Simulation summary

r²SCAN gives a Zn atom (bonded to 4 O; 2.73 Å from the defect) at interstitial H (charge -1; as a hydroxyl; nearest metals Ga at 2.5 Å, Zn at 2.7 Å, In at 2.8 Å, In at 3.1 Å and In at 3.1 Å) in InGaZnO4 (amorphous, low density, 4.75 g/cm³) (remark: such values missed their lab check; a learned potential made the glass; metals trap two of the electrons, and in HSE06 such forms are almost never as stable as charge +1; includes a lasting rearrangement of the glass) a ⁶⁷Zn NQCC (C_Q) of -24.9 MHz and an asymmetry η_Q of the quadrupole coupling tensor of 0.75.